- cubic MgRhCuAg in F-43m, no. 216: DFT (r2SCAN) minimum magnesium–silver bond distance d_min 2.66 Å, minimum magnesium–rhodium bond distance d_min 2.66 Å, minimum rhodium–copper bond distance d_min 2.66 Å